DFT results

NbPtAl2 in P4/mmm / r2SCAN meta-GGA / lowest optical phonon at the zone centre (negative if imaginary): 98.06 cm⁻¹